{"compound": "the aqueous equilibrium [TiF5(H2O)]⁻ + F⁻ ⇌ [TiF6]²⁻ + H2O", "method": "ωB97M-V/SMD//B3LYP-D4 with no outer waters", "remark": "this method missed its lab check; the method's mean absolute error on like measurements is 8.1 log units", "base-10 logarithm of the binding constant K at 25 °C": 15.0, "Δ_rG° at 25 °C [kJ/mol]": -85.9}